We ran PBEsol on VFeSb in F-43m and found that its ΔE$_f$ is -0.28 eV atom⁻¹. When ordered Hf$_{0.5}$Ti$_{0.5}$IrSi$_2$ in Pm (at 1.5 gigapascals) is calculated with RPBE, the electronic density of states near the Fermi level (within about 0.2 eV) is 0.536 states/eV per atom. We ran revPBE on CaPb$_2$ in P6$_3$/mmc and found that its electronic density of states near the Fermi level (within about 0.2 eV) is 0.419 states/eV per atom. We ran rev-vdW-DF2 on ScGe2SbSe5 in P3m1 (remark: doubtful) and found that its effective mass of electrons is 0.58 m0.